Task: estimate the DFT-r2SCAN result for K3Y(BO3)2 in Pnnm.
Answer: energy of formation -2.70 eV/atom

Task: estimate the r2SCAN+rVV10 result for Mg2Cd3Se5 in I-4m2.
Answer: energy of formation -1.01 eV/atom

Q: What does DFT-r2SCAN give for MoBiO4F in C2/m?
A: The energy of formation is -2.04 eV/atom.

Q: What does DFT-r2SCAN give for MgBi2O4 in C2/m?
A: The energy of formation is -1.72 eV/atom.

Task: estimate the r2SCAN+rVV10 result for Sc2CaTe4 in P2/m.
Answer: energy of formation -1.56 eV/atom

Task: estimate the DFT-r2SCAN result for CuScSe2 in C2/m.
Answer: energy of formation -1.29 eV/atom

Task: estimate the DFT-r2SCAN result for Cd5OS4 in I-4m2.
Answer: energy of formation -0.85 eV/atom

Task: estimate the r2SCAN+U result for sidorenkite (Na3MnCO7P).
Answer: energy of formation -2.25 eV/atom

Q: What does r2SCAN+U give for CoSr2BaO5 in I4/mcm?
A: The energy of formation is -2.46 eV/atom.

Task: estimate the DFT-r2SCAN result for β-Cu2BaS2.
Answer: energy of formation -1.11 eV/atom

Q: What does r2SCAN+rVV10 give for Mo2WTe4Se2 in P3m1?
A: The energy of formation is -0.37 eV/atom.

Task: estimate the r2SCAN+U result for O′3-type Co2Na3SbO6.
Answer: energy of formation -1.73 eV/atom

Q: What does r2SCAN+rVV10 give for Hg3Se2S in Cc?
A: The energy of formation is -0.22 eV/atom.

Q: What does DFT-r2SCAN give for AgTeO5N in Pbcn?
A: The energy of formation is -0.59 eV/atom.

Task: estimate the DFT-r2SCAN result for β-Cu4BaS3.
Answer: energy of formation -0.79 eV/atom

Task: estimate the DFT-r2SCAN result for BaHfP2O8 in P-3m1.
Answer: energy of formation -3.10 eV/atom